Simulation summary

DFT-r2SCAN predicts that a EuLi2GeSe4(100) slab in I-42m has an ionization potential (IP) of 4.65 eV. DFT-r2SCAN predicts that the (100) surface of pyrite-type PtBi2 in Pa-3 has a surface energy of 0.59 J/m^2. DFT-r2SCAN predicts that a Hf3InN2(10-12) slab in P63/mmc has an E_vac − EF of 3.48 eV. a fit to the RPA's screening (on r2SCAN's bands) predicts that Ca2UO5 in C2/c has a screening parameter of 1.37 Å⁻¹. r2SCANh gives Nb2BaO6 in Pmma a high-frequency dielectric constant ε∞ of 4.93, a frequency of the softest optical mode at the Brillouin-zone center of -216 cm-1 and a top of the phonon spectrum at Γ with the LO–TO correction applied of 911 cm-1. Boltzmann equation in r2SCAN+rVV10 predicts that ordered MgSnAs0.5P1.5 in C2 has an off-diagonal share of the lattice thermal conductivity at room temperature from r2SCAN Boltzmann transport of 0.51 %, a maximum-to-minimum directional phonon thermal conductivity ratio at room temperature from vdW-corrected r²SCAN of 1.26, a κ_lat along the lowest-conductivity axis (T = 300 K, r2SCAN+rVV10) of 12.76 W/m·K, a mean phonon Γ/ω (r2SCAN+vdW, 300 K) of 0.8 % and a Tr(κL)/3 at room temperature from DFT (r2SCAN) and the Boltzmann transport equation of 14.25 W/m·K. DFT-r2SCAN predicts that an Al6PtTb2Si4(0001) slab in R-3m has an E_vac − EF of 4.11 eV. DFT-HSE06 gives CsTeSe3 in P21/c a theoretical direct band gap of 1.60 eV and a theoretical energy gap including spin-orbit interaction of 1.25 eV. G0W0 from PBEsol gives RhZr2Y2 in I4/mmm (start: PBEsol) a PBEsol+G0W0 quasiparticle lifetime of electrons 2 eV above the Fermi level of 3.08 fs, an electron IMFP at 2 eV from PBEsol-based G0W0 of 0.8 nm, a PBEsol+G0W0 quasiparticle lifetime of holes 2 eV below the Fermi level of 2.6 fs, an inelastic mean free path λh for holes at 2 eV from one-shot GW with a PBEsol starting point of 0.9 nm and an electron IMFP at 5 eV from PBEsol-based G0W0 of 0.3 nm. Boltzmann equation in r2SCAN predicts that Zr3GeO8 in I-42m has an off-diagonal share of the lattice thermal conductivity at room temperature from r2SCAN Boltzmann transport of 11.00 %, a κL,max/κL,min at room temperature (r2SCAN, BTE) of 1.27, a smallest principal value of the lattice thermal conductivity tensor at room temperature from the Boltzmann transport equation with r²SCAN of 3.88 W/m·K, a r2SCAN BTE mode-averaged phonon linewidth normalized by frequency at room temperature of 2.30 %, a Tr(κL)/3 at room temperature from DFT (r2SCAN) and the Boltzmann transport equation of 4.57 W/m·K and an isotropically averaged lattice contribution to the thermal conductivity for a crystallite size of 20 nm at room temperature (DFT, r2SCAN) of 2.87 W/m·K. DFT-r2SCAN gives TiCu2Cs2Se4 in P42/mcm a ΔHf of -1.14 eV/atom. r2SCAN+DMFT at 600 K with J = 1.5 eV and a fixed double counting gives Ta3Mn2 in I4/mmm (j: 1.5, double counting: fixed, bands: r2scan, kelvin: 600) (remark: with mostly assumed scattering) a paramagnetic DMFT electronic thermal conductivity at 600 K of 28.2 W/m·K.